DFT results

compound, symmetry, functional, result
Zr4TlCdC2, P-6m2, r2SCAN, reflectivity R(λ = 589 nm) 47.38 %; 589 nm refractive index 2.975; absorption index k at 589 nm 2.611; 193 nm refractive index 1.788; absorption index k at 193 nm 1.999
Hf2IrRhCo2Ga2, P-4m2, PBEsol, reflectivity R(λ = 589 nm) 45.70 %; absorption index k at 589 nm 2.307; 193 nm refractive index 1.572